C on O's site with added H near the interface of amorphous Al2O3 on β-Ga2O3(-201), 3.4 Å from interface 1 on the β-Ga₂O₃ side
functional: r²SCAN
remark: one site in one model; shallow levels aren't counted; the passivant doesn't stay bonded at the defect; includes a wider rearrangement of the stack; a more oxidized form may be more stable
stable charge with the Fermi level at the VBM of β-Ga₂O₃: 5 e
ground-state charge q at the n-type limit (EF = CBM) of β-Ga₂O₃: -1 e

amorphous indium gallium zinc oxide with an atomic ratio of In:Ga:Zn = 4:2:3, Zn atom (neighbours O at 1.89, 1.95, 2.03 and 2.06 Å; nearest metal Zn at 2.67 Å; 4.77 Å from the defect) at an O vacancy holding one H (charge 0; as H on metal; the missing O was bonded to 2 In and 1 Zn; nearest metals Zn at 1.8 Å, In at 1.8 Å, In at 3.3 Å, Ga at 3.5 Å and In at 3.5 Å)
functional: HSE06 on r2SCAN geometries
remark: a learned potential made the glass; it may ionize in a larger cell; this form is never the stable one in HSE06
atomic s spin population ρs in the PAW sphere: 0.000 electrons
p-projected spin density integrated over the atomic PAW sphere: 0.002 electrons
l = 2 spin population in the atom's PAW augmentation sphere: 0.011 electrons

GaAs, Zn–Se complex (Zn_Ga–Se_As), charge 0, atom: As with 1 Zn at 2.42 Å and 3 Ga at 2.43 to 2.44 Å, 2.4 Å from the defect
functional: PBEsol ΔSCF on r2SCAN geometries
remark: such values missed their lab check; one k-point can split like atoms by about 0.3 eV
As 3d core-level shift (CLS) referenced to the ideal bulk crystal: -0.23 eV

a-HfO₂ with OH coverage of 6.7 nm⁻², Hf atom (in C4H13HfN2O; bonded to 2 N and O, and to 2 O of the surface) of the adsorbed product of the step O-Hf(NMe2)3* + H2O → O-Hf(NMe2)2(OH)* + HNMe2 (earlier: Hf(NMe2)4 binds at O-H and loses NMe2 as HNMe2), coverage 0.84 × 10¹⁴ cm⁻²
functional: r2SCAN on r2SCAN+rVV10 geometries
remark: one small patch, and a learned potential made the glass; the product may have lower forms
Bader atomic charge q(Hf) in the electronic ground state: 2.48 e
net Bader charge of the core-ionized hafnium atom, core-hole charge included: 2.56 e
core-hole-induced increase in the adsorbate's Bader electron count (overestimates CT): 0.39

Si₃N₄ (amorphous, rearranged, with NH₂ and NH), one impact of a neutral 35 eV Ar atom, incident along the normal, aimed at a point 0.1 Å from the highest Si atom, on a line that passes 0.60 Å from H 0.7 Å above the top and 0.66 Å from N at the top, slab at 0 K, at the moment of the greatest force on the projectile
functional: r²SCAN
remark: not checked against measurements; one trajectory, not a mean; a learned potential made the glass
potential energy referenced to the undisturbed surface and a distant projectile: 10.06 eV

bare Ag(111), ordered monolayer of the alcohol C10H5F17O (R-OH → RO* + ½ H2, R = 1H,1H,2H,2H-perfluorodecyl), 3.47 molecules per nm², 1 per cell
functional: r2SCAN+rVV10 on rev-vdW-DF2 geometries
remark: not checked against measurements
ΔE_rxn per molecule (vs uncoated surface + gas, negative if favourable): -0.75 eV
substrate workfunction (WF) before SAM deposition: 4.56 eV

vdW bilayer of In₂S₃ with α-In₂Se₃-type layers stacked AbBcA BaCcB and their four-coordinate sides pointing away from each other, under +4% biaxial strain, stacking listed bottom to top, anions in uppercase
functional: LDA
remark: not checked against measurements
calculated energy band gap: 0.34 eV

third transition state in the aqueous cleavage of the Si-Ge bond of Si(OH)2-Ge on an edge of a ten-atom cage cut from silicon and capped with H, as on a (100) face, with Si elsewhere (a cluster model of SiGe) by water, 3 further explicit waters, in pure water, associative path; at this point: 2 H transfers
functional: B3LYP-D4/C-PCM
Si–Ge(leaving group) distance: 4.267 Å
imaginary-mode frequency νi (magnitude): 484 cm^-1

α-cristobalite SiO2(101) with 4.9 single silanols per nm², band of the rock of CH3 bonded to Si (mixed with the antisymmetric Si-C stretch of CH3 bonded to Si; the 2nd highest in wavenumber of 3 such; 2 modes per cell) at the reacting site before the step O-SiMe3* + ZrCl4 → O-ZrCl3* + SiMe3Cl (earlier: SiMe3(NMe2) binds at O-H and loses NMe2 as HNMe2), 1.6 nm² cell
functional: PBEsol
remark: not checked against measurements; rough, from few k-points
infrared intensity per cell, sum of the two in-plane polarizations: 86 km/mol

Au5 cluster adsorbed on clean RuO₂(110), energetically preferred 3D or upright adsorption geometry
functional: PBEsol
remark: the slab's magnetism may be an artefact
smallest Au-Au separation within the cluster: 2.63 Å
shortest distance to a surface O atom: 2.09 Å
total Bader charge of the cluster: 0.77 e
net Hirshfeld spin moment of the cluster: 0.0 Bohr magnetons
cluster–support adhesion energy, E_adh (gas-phase cluster fixed in the adsorbed geometry as reference, positive for binding): 5.89 eV

sinoite (Si₂N₂O), O–B complex (O_N–B_Si), charge -1, spin 1/2, about C1 symmetry, nucleus: O with 2 Si at 1.62 to 1.63 Å, part of the defect, 2.8 Å from the atom with the most spin
functional: HSE06
remark: this charge is never the stable one
Fermi contact hyperfine coupling a_iso of ¹⁷O: 0.29 MHz
anisotropic part b of the ¹⁷O hyperfine interaction (A∥ = a_iso + 2b): -0.22 MHz
nuclear quadrupole coupling constant of ¹⁷O: -5.19 MHz
EFG asymmetry parameter η: 0.37
local spin population from Voronoi analysis: 0.002 electrons

one oxygen atom introduced into the amorphous Ti₄₇N₃₃O₂₀ structure, averaged over models, preferred site half filled, in equilibrium with ³O₂ as an ideal gas
functional: r²SCAN
remark: not checked against measurements; the glass itself settled at a site, which makes this unsure; a cell of the glass isn't fully settled; a most stable site has a host atom moved to another place, and a lower one may have been missed; a learned potential made the glass
common logarithm of the gas pressure p (bar) at 25 °C: -157.4
common logarithm of the gas pressure p (bar) at 100 °C: -123.8
common logarithm of the gas pressure p (bar) at 400 °C: -64.5

aqueous oxidation of the Si-H bond of SiH-H on an edge of a ten-atom cage cut from silicon and capped with H, as on a (100) face (a cluster model of silicon) by ClO⁻, multistep oxidation in 1 M etchant with 3 extra explicit solvent waters
functional: ωB97M-V/SMD//B3LYP-D4
remark: this method missed its lab check; only the oxidant's O transfer was searched, and its Cl transfer may be much faster
gas-phase electronic component of the free-energy barrier at 25 °C: -42.3 kJ mol⁻¹
implicit-solvent correction to the activation free energy at 25 °C: 74.7 kJ mol⁻¹
ZPE correction to the activation free energy at 25 °C: 4.6 kJ mol⁻¹
thermal correction to ΔH‡ at 25 °C (ZPE not included): -0.1 kJ mol⁻¹
-TΔS term in the Gibbs free energy barrier at 25 °C: 57.6 kJ mol⁻¹

the gas-phase ligand exchange BBr3 + TiCl4 → BBr2Cl + TiBrCl3
functional: ωB97X-D3(BJ)
relative entropy ΔS of the singlet TS in step 2 of 2 at 298 K and 1 bar (separated reactants as zero): -162.5 J/(mol K)
ΔE_ZPE (separated reactants → transition state of singlet step 2 of 2): 0.9 kJ mol⁻¹

TiC (Fm3̄m), interstitial Sb diffusion
functional: r²SCAN
remark: not checked against measurements
barrier to long-range 3D migration: 4.78 eV
solution energy at the highest saddle point, relative to bulk Sb: 14.37 eV
energy of the true interstitial relative to the lowest-energy configuration, in which it occupies a host site: 3.60 eV
interstitial migration energy Em along a path that never takes a substitutional site: 1.17 eV

wurtzite BeO (P6₃mc), substitutional F on the O site, μ_tot(q = -2) = 1 μB, μ_tot(q = -3) = 0 μB, q = -2 in a metastable atomic configuration
functional: HISS
remark: it has rearranged away from the named sites; one charge is never the lowest (negative U); one vibration describes it poorly; such barriers missed their lab check, and real ones can be far lower
Eb,n (classical, CC diagram, q = -2 before capture): 0.05 eV
Marcus activation energy for electron capture by the defect in charge state -2: 0.02 eV

the aqueous cleavage of the Si-N bond of Si(NHSiH3)(OH)2-NHSiH3 (a cluster model of silicon nitride) by HF, 3 further explicit waters, etchant at 1 mol/L, an alternative to the lowest path found, associative path
functional: LC-ωPBE-D3(BJ)/SMD//B3LYP-D4
remark: this method missed its lab check; rough, as a constrained structure stands in for a saddle; ωB97M-V's Si-N barriers are far below those from measured etch rates
Gibbs energy of activation at 25 °C taken as the largest increase from the reactants or any preceding minimum: 54.2 kJ mol⁻¹

interstitial H near the interface of Si₃N₄ on the polar faces of GaN, Ga-face (0001) GaN/amorphous Si₃N₄ interface 1, 2.7 Å on the a-Si₃N₄ side, bonded to 1 N in charge state +2, to 1 Si in charge state -1
functional: r²SCAN
remark: one site in one model; the defect moves or rebonds away from this site; the H stays a proton, with its electrons on the stack's own atoms; the same calculation in HSE06 missed its lab check
effective Hubbard correlation energy U of the defect at charge +1: 3.24 eV

Ru at the Cu(111)/h-BN interface (coherent, 2 BN layers), area per solute 0.66 nm², supercell with 1:1 surface cells, rotation angle 0°, in-plane strains in BN of 0.7% and 0.7%
functional: r2SCAN+rVV10
remark: not checked against measurements; an idealized interface, with no sites tried inside the BN; includes a transfer of charge that parted faces wouldn't have
free-surface segregation energy of a solute from a substitutional site in bulk Cu to the BN fracture surface (negative if bound): 4.68 eV

loss of one H atom from adsorbed CH₃OH to the Mo(321) surface, leaving CH₃O* and H*, at a chlorine precoverage of 7.2 atoms per nm², slab cell with a surface area of 1.11 nm²
functional: harmonic transition-state theory on r2SCAN+rVV10//rev-vdW-DF2
remark: the same calculation in rev-vdW-DF2 missed its lab check on clean surfaces' barriers; any barrier to entering the layer is left out
log₁₀ of the reaction probability per gas-surface collision at 300 °C, without blocking by the layer: 0.0

Zn₂SnO₄ (P4₁22), substitutional Er on the Sn site
functional: DD-RSH-CAM
remark: the carriers may be the host's own; a charge may not be stable; this method missed its lab check
maximum stable charge state, q_max: 1 e

SiH₂Cl₂* dissociation to SiHCl₂* + H* over Si-precovered, Si-terminated tetragonal WSi₂(112) (14.5 adatoms/nm²), slab cell with a surface area of 1.24 nm²
functional: harmonic transition-state theory on rev-vdW-DF2
remark: this method missed its lab check on clean surfaces' barriers; the surface itself rearranges; the layer rearranges into a lower form than its reference; an adsorbed state may be short-lived; the search may have missed a lower arrangement of the layer
log10 kf(200 °C) in s⁻¹: 8.7
log10 kf(300 °C) in s⁻¹: 9.2
log10 kf(400 °C) in s⁻¹: 9.6

reaction SiN(CH3)2* → N(CH3)2* + Si* on Mo/Si-terminated tetragonal MoSi2(110)
functional: optB88-vdW//rev-vdW-DF2
remark: the same calculation in rev-vdW-DF2 missed its lab check
Ea from the adsorbed reactant: 0.59 eV

amorphous In-Ga-Zn oxide (In:Ga:Zn = 1:1:2), Zn atom (bonded to 4 O; 3.53 Å from the defect) at an O vacancy (charge +2; the missing O was bonded to 1 Ga and 3 Zn; nearest metals Zn at 1.7 Å, Zn at 2.4 Å, Ga at 2.4 Å, Zn at 3.0 Å and Ga at 3.3 Å)
functional: HSE06 on r2SCAN geometries
remark: such values missed their lab check; a learned potential made the glass; includes a lasting rearrangement of the glass
zinc-67 quadrupolar coupling C_Q: -16.9 MHz